Computed values

| crystal | space group | system | method | remark | result |
|---|---|---|---|---|---|
| Bi7AlSi8O28 | P1 | - | B3LYP | - | net magnetic moment 0.00 μB per atom |
| Cu$_{2}$Co$_{3}$Si | P2$_{1}$/m, no. 11 | (001) slab | DFT-r2SCAN | on (001), next to Cu | barrier to splitting gaseous H2O in r2SCAN 0.73 eV; barrier to splitting adsorbed H2O in r2SCAN 1.13 eV; transition-state energy for splitting H2O in r2SCAN 0.73 eV; energy of H2O's fragments side by side in r2SCAN -0.66 eV |
| MgSrO$_{2}$ | Pnma, no. 62 | - | DFT-r2SCAN | - | volume 13.2 Å³ per atom |
| Bi2S3 | R-3m | - | HSE06 with spin-orbit coupling | - | excess of the least direct gap over the band gap by HSE06 with spin-orbit coupling 0.00 eV; narrowing of HSE06's band gap by spin-orbit coupling 0.64 eV |
| Na$_{2}$CaC$_{2}$O$_{6}$ | P-4, no. 81 | (101) slab | DFT-r2SCAN | perhaps lowered by a distortion | surface energy 0.43 J/m² |
| MgSi$_{2}$O$_{5}$ | Pnna, no. 52 | (111) slab | DFT-r2SCAN | - | surface energy 1.25 J/m² |
| CdBeSe2 | I-42d | - | DFT-HSE06 | - | complexity factor of the holes in HSE06 0.9; hole mass in HSE06, in the lightest direction 0.58 mₑ; hole mass in HSE06, in the heaviest direction 0.73 mₑ; least vertical distance from the holes' band to the next, near its edge, in HSE06 0.04 eV; assured complexity factor of the holes in HSE06 0.9; assured density-of-states mass of the holes in HSE06 0.65 mₑ |
| RbZr2OTe2 | Amm2 | - | r2SCAN+rVV10 | - | net magnetic moment 0.00 μB per atom |
| Ga$_{2}$Tl$_{2}$SiSe$_{6}$ | I4/mcm, no. 140 | - | DFT-HSE06 | - | calculated band gap 1.89 eV |
| YbHgSn2P2 | P-3m1 | - | r2SCAN+rVV10 | - | density 7.68 g/cm³; energy above competing phases 20 meV/atom; cohesive energy 3.34 eV/atom; states at Fermi level 0.46 per eV per atom |
| Ta4C3N | Pm-3m | - | HSEsol | - | density 14.99 g/cm³; energy above competing phases 80 meV/atom |
| TiCuLaBaO$_{6}$ | P4/mmm, no. 123 | neutral oxygen vacancy defect (VO) | r2SCAN+U | - | change of the net moment by a vacancy 0.00 μB |